Computed values

Q: What does r²SCAN+rVV10 give for triclinic CaSb2F12 [P-1]?
A: The conduction-band effective mass at 4° from [111] is 0.86 m0, the conduction-band effective mass at 29° from [110] is 0.89 m0 and the m_e* at 17° from a is 0.90 m0.

Task: estimate the r²SCAN+rVV10 result for trigonal Eu2I3Br [P3m1].
Answer: electron mass m* in the basal (ab) plane 0.49 m0 and electron m* (∥ c) 11 m0

Task: estimate the r²SCAN+rVV10 result for tetragonal Sr6N2Te3 [I4/mmm].
Answer: electron mass m* in the basal (ab) plane 0.66 m0 and electron m* (∥ c) 3.1 m0

Q: What does r²SCAN+U+rVV10 give for triclinic NH4FeCl3 [P1]?
A: The m_e*[100] is 15 m0.